First-principles data

formula, case, method, remark, minimum bond distance r_min(Ru–Ru) [angstrom], max. Ru-Ru bond distance [angstrom], distance from surface Ru to the bonded Cl atom of the adsorbate [angstrom], distance from surface Ru to the bonded W atom of the adsorbate [angstrom]
Ru(0001) with a quarter monolayer of atomic oxygen adsorbed at hcp hollows in a (2×2) arrangement, "surface Ru atom (bonded to 9 Ru, and to Cl and W of the adsorbate; 1.1 Å below the adsorbate-free surface's top heavy atom) beside reacted WCl6 (split into Cl4W (on O and Ru) and 2 × Cl (on Ru)), surface coverage 0.99 nm⁻²", r²SCAN+rVV10, other products may be lower, 2.65, 2.75, 2.41, 2.84